## amorphous InGaZnO4 with 6.9 OH/nm², band of the O-H stretch of OH bonded to Ga (one mode per cell) at the reacting site before the step O-H* + TiCl4 → O-TiCl3* + HCl, cell covering 1.2 square nanometres
r²SCAN+rVV10 results
remark: one small patch, and a learned potential made the glass
mean bond length ⟨r⟩ of the stretching bonds: 0.961 angstrom
axial component of the bond's Cartesian interatomic force constant: 50.2 eV/Å²

## gas-phase dissociative electron attachment e⁻ + LaPhCl2 → LaCl2 + Ph⁻
PBE0-D3(BJ)//ωB97X-D3(BJ) results
remark: not checked against measurements
thermochemical onset at 0 K: 2.35 eV

## antipolar orthorhombic (Pbca) HfO2 with Sr on 3.12% of the cation sites and Mo on 3.12% of the cation sites, stress-free, one quasi-random Hf30SrMoO64 cell
HSE06 on r²SCAN+rVV10 geometries results
remark: not checked against measurements
E_HOMO − E_HOMO(polar Pca2_1 phase), anion-aligned: -0.01 eV
conduction-band offset relative to the polar Pca21 phase (anion-aligned): -0.03 eV

## platinum at the commensurate interface between Cu(111) and the Ta-terminated (0001) surface of trigonal Ta2N, A = 0.72 nm² per solute, coincidence lattice of 13:9 surface meshes, azimuthal rotation 13.9°, Ta2N strained by -1.2% and -1.2%
r2SCAN meta-GGA results
remark: not checked against measurements; an idealized interface, with no sites tried inside the Ta2N
minimum segregation energy over all sites, relative to a substitutional site in bulk Cu (negative if bound): -0.33 eV

## an O vacancy near the interface of Al2SiO5 on GaN(0001), 1.1 Å into the amorphous Al2SiO5 from interface 2, the N face, (000-1), of GaN against Al2SiO5, at a site bonded to 2 Al + 1 Si, Fermi level at the VBM of GaN, against O2 molecules
HSE06 hybrid DFT results
remark: one site in one model; not checked against measurements
defect formation energy in charge state +1: 3.66 eV
defect formation energy in charge state 0: 5.49 eV

## gaseous Ti(NMe2)3(SMe), name: tris(dimethylamido)(methanethiolato)titanium
binary-encounter-Bethe (BEB) theory on Hartree-Fock orbitals with an ωB97M-V threshold results
remark: not checked against measurements
σ_ion (total, electron impact, 50 eV): 31.2 Å²
σ_ion (total, electron impact, 70 eV): 33.1 Å²
σ_ion (total, electron impact, 100 eV): 32.2 Å²
σ_ion (total, electron impact, 200 eV): 25.6 Å²
σ_ion (total, electron impact, 500 eV): 15.0 Å²
σ_ion (total, electron impact, 1000 eV): 9.09 Å²

## alpha-Al2O3 (space group R-3c, rhombohedral), point defect N_O, total magnetization (μB): 0 for q = +3, 1 for q = +2
HISS results
remark: it has rearranged away from the named sites; a lower electronic state was found; from an extrapolated curve; such barriers missed their lab check, and real ones can be far lower
ΔEb for electron capture, q = +3 (classical, from potential energy curves along the configuration coordinate): 0.56 eV

## an extra Sn atom in amorphous Ta3N5, charge +4, mean over cells
r2SCAN meta-GGA results
remark: not checked against measurements; a learned potential made the glass
activation barrier for moving 10 Å from the ground-state site: 5.31 eV

## amorphous ternary oxide containing indium and gallium in a mole ratio of 1 to 1, O atom (bonded to 3 In and 1 Ga; 3.42 Å from the defect) at an O vacancy (charge +2; the missing O was bonded to 3 Ga; nearest metals Ga at 2.0 Å, Ga at 2.2 Å, Ga at 2.3 Å, Ga at 3.2 Å and In at 3.5 Å)
r2SCAN meta-GGA results
remark: not checked against measurements; a learned potential made the glass; without the cell's charged background, about 0.2 eV higher per unit of positive charge; with the core hole its sign may differ
initial-state O 1s core-level binding energy shift relative to the O average in the defect-free film: 0.78 eV
initial-state O 1s core-level shift (CLS) from the same atom's binding energy in the pristine structure: 0.15 eV

## m-HfO2, Ba_Hf-W_Hf, lowest-energy structure taken separately for each charge
HSE06 hybrid DFT results
remark: the supercell may bias an open shell's anisotropy; not checked against measurements
min eig(Pij), elastic dipole tensor, q = -2, EF − E_VBM = 0 (positive for expansion): 18.2 eV
P2 (principal elastic dipole components ordered P1 ≤ P2 ≤ P3, positive = expansive), q = -2, EF = E_VBM: 22.6 eV
elastic dipole tensor, max. principal value (q = -2, EF at VBM, > 0 for expansion): 34.7 eV

## Al/Cu-terminated η2-CuAl(001) slab (axes b < c < a) with adsorbed CHC, 1.23 nm² of surface per periodic cell
r²SCAN+rVV10//rev-vdW-DF2 results
remark: not checked against measurements; the surface itself rearranges
adlayer formation energy per adsorbate at 4.1/nm², with gaseous CH4 and H2 as reference states: 4.01 eV
adlayer formation energy per adsorbate at 5.7/nm², with gaseous CH4 and H2 as reference states: 4.03 eV
adlayer formation energy per adsorbate at 8.1/nm², with gaseous CH4 and H2 as reference states: 4.10 eV
adlayer formation energy per adsorbate at 9.7/nm², with gaseous CH4 and H2 as reference states: 4.21 eV
adlayer formation energy per adsorbate at 10.6/nm², with gaseous CH4 and H2 as reference states: 4.29 eV

## amorphous In-Ga-Zn-O (In:Ga:Zn = 2:1:3), O atom (bonded to 3 In and 1 Zn; 2.68 Å from the defect) at interstitial H (charge -1; as H on metal; nearest metals In at 1.8 Å, Ga at 1.9 Å, Zn at 2.5 Å, Zn at 3.2 Å and In at 3.3 Å)
r2SCAN meta-GGA results
remark: not checked against measurements; a learned potential made the glass; usually not the lowest form at this charge; includes a lasting rearrangement of the glass; without the cell's charged background, about 0.2 eV higher per unit of positive charge; with the core hole its sign may differ
initial-state O 1s core-level binding energy shift relative to the O average in the defect-free film: 0.21 eV
initial-state O 1s core-level shift (CLS) from the same atom's binding energy in the pristine structure: -0.15 eV

## O_i point defect near the interface of a-HfO2 on a-In2O3, in a-HfO2 2.4 Å from interface 1, nearest neighbours 1 Hf + 2 O when q = +2, 2 Hf + 2 In when q = -2
TASK results
remark: one site in one model; the glass itself may hold the carrier; the defect moves or rebonds away from this site; the same calculation in HSE06 missed its lab check
defect level (+1/0) above EV of a-In2O3: 0.04 eV
defect level (0/-2) above EV of a-In2O3: 0.67 eV

## hydroxylated α-quartz SiO2(0001) surface with a geminal silanol density of 9.7 OH/nm², etch step (*O)2Si(OH)2 + HF(g) + NH3(g) → (*O)2SiF(OH) + H2O(g) + NH3(g) (HF replacing OH, with NH3 as the proton's relay), simulation cell with a 1.44 nm² cross-section parallel to the surface
r²SCAN+rVV10 results
remark: this method missed its lab check on barriers; a barrierless path may exist; a higher saddle may lie on the way; the saddle covers only a later part of the step; the saddle covers only part of the step; the saddle may be that of another motion
reverse reaction barrier with the products still adsorbed: 0.28 eV

## gas-phase dissociation CoCp(thf)⁻ (in loosely held pieces) → Co(thf) + Cp⁻, thf: tetrahydrofuran
ωB97M-V//ωB97X-D3(BJ) results
remark: not checked against measurements; the ion is at best metastable; a dipole-bound anion wouldn't show in this basis
dissociation energy D_0: 1.32 eV

## baddeleyite (ZrO2), point defect Ir_Zr, total magnetization (μB): 1 for q = -2, 0 for q = -3
HSE06 hybrid DFT results
remark: one charge is never the lowest (negative U); such values missed their lab check
relaxation energy in charge state -2, from the equilibrium geometry of charge state -3: 0.86 eV
Huang–Rhys factor on the q = -2 potential energy surface, starting from the q = -3 structure: 24
effective phonon energy ħΩ in charge state -2, along the -2/-3 configuration coordinate: 29 meV
relaxation energy in charge state -3, from the equilibrium geometry of charge state -2: 0.89 eV
Huang–Rhys factor on the q = -3 potential energy surface, starting from the q = -2 structure: 22
effective phonon energy ħΩ in charge state -3, along the -2/-3 configuration coordinate: 32 meV

## amorphous ternary oxide containing indium and gallium in a mole ratio of 1 to 2, O atom (bonded to 1 In and 2 Ga; 2.99 Å from the defect) at an O vacancy holding one H (charge -1; as H on metal; the missing O was bonded to 1 In and 2 Ga; nearest metals Ga at 1.5 Å, In at 1.6 Å, Ga at 2.3 Å, Ga at 3.3 Å and In at 3.4 Å)
r2SCAN meta-GGA results
remark: such values missed their lab check; a learned potential made the glass; metals trap two of the electrons, and in HSE06 such forms are almost never as stable as charge +1
¹⁷O C_Q: -4.45 MHz
quadrupole asymmetry parameter η: 0.65

## zircon-type ZrSiO4, point defect Rh_Si
HSE06 hybrid DFT results
shortest Rh–O separation, defect charge -4: 1.98 angstrom
rhodium displacement from the lattice site in the -4 charge state: 0.84 angstrom
shortest Rh–O separation, defect charge -5: 1.98 angstrom
rhodium displacement from the lattice site in the -5 charge state: 0.91 angstrom

## MoN (space group Pnma, orthorhombic), vacancy-assisted Ca migration, substituting for Mo, with an Mo vacancy partner, cell setting b < c < a
RPBE on r²SCAN geometries results
remark: not checked against measurements; the perfect host can distort, which makes this less sure; a structure wasn't relaxed in its final electronic state
binding energy of the solute–vacancy pair (positive values mean binding): 0.67 eV

## shorted PbZr0.5Ti0.5O3-based FeCAP (P4mm phase, (001) orientation) with Au(001) electrodes, 16 cation planes thick, ending in (Zr,Ti)O2 below and PbO above, ordered alloy, fcc Au strained to fit the film, abrupt single-domain model, polarized toward the top interface
LDA on r²SCAN+rVV10 geometries results
remark: not checked against measurements; sensitive to the k-mesh
out-of-plane electric field E_film (negative if opposed to the polarization P): -3.1 MV/cm

## reaction Co(iPr-dad)2* → Co(CH3CH(CH3)NCHCNCH(CH3)CH3)(iPr-dad)* + H* on Co/Si-terminated CoSi2(110), iPr-dad: 1,4-diisopropyl-1,4-diazabutadiene
harmonic transition-state theory on RPBE//rev-vdW-DF2 results
common logarithm of the rate constant of the back reaction in s⁻¹ per site, at 300 °C and unit coverages: -1.9
log₁₀ of the surface reaction probability per collision from the gas phase at 300 °C: -22.0

## dissociation of [Sb(HO2)(OH)5]⁻ into [Sb(O2)(OH)5]²⁻ and H⁺ in water, ligand, in any protonation state: peroxide
r²SCAN-D4/SMD//B3LYP-D4 with no outer waters and a literature proton hydration energy results
remark: the same calculation in ωB97M-V/SMD missed its lab check; the method's mean absolute error on like measurements is 4.0 log units
pKa (25 °C): 18.5

## beta-Si3N4, Hf_Si-O_i, total magnetization (μB): 0 for q = 0, 1 for q = -1
HSE06 hybrid DFT results
remark: a lower electronic state was found; one charge is never the lowest (negative U); such energies were too low in their lab check
vertical optical emission energy, conduction band to defect, charge 0 before capture: 0.21 eV
vertical absorption energy for exciting a valence band electron to the defect at charge 0: 5.56 eV

## AlCl3(ads) → AlCl2(ads) + Cl(ads) on Al-terminated RuAl(100) at an Cl precoverage of 5.6 nm⁻², 1.07 nm² of surface per periodic cell
optB88-vdW//rev-vdW-DF2 results
remark: the same calculation in rev-vdW-DF2 missed its lab check on clean surfaces' barriers; the saddle has no imaginary mode on a rigid slab; the search may have missed a lower arrangement of the layer
activation energy (Ea) relative to the adsorbed reactant state: 0.55 eV